LDA predicts that the point defect Ge_Al (next to 4 P) in orthorhombic Al₆AsP₅ (space group #21) (2.78% Ge doping) has a calculated largest eigenvalue gap in the neighborhood of the Fermi level of 1.410 eV and a calculated occupied-unoccupied gap of 0.000 eV.
PBEsol predicts that the tetragonal InPd₂SnSr (100) surface (space group #129) (d_slab = 7.0 Å) has an electronic density of states near the Fermi level (within about 0.2 eV) of 0.558 states/eV per atom.
rSCAN predicts that the monoclinic AlGa₂InSe₆ (110) surface (space group #15) (d_slab = 8.4 Å) (remark: doubtful: it includes the strain energy of another functional's geometry) has a surface energy per unit area of 0.28 J m⁻².
HSE06 predicts that Os substituting for Ru in half-Heusler VRuSb (space group F-43m) (1 in 8) has a calculated largest eigenvalue gap in the neighborhood of the Fermi level of 1.133 eV and a calculated occupied-unoccupied gap of 1.133 eV.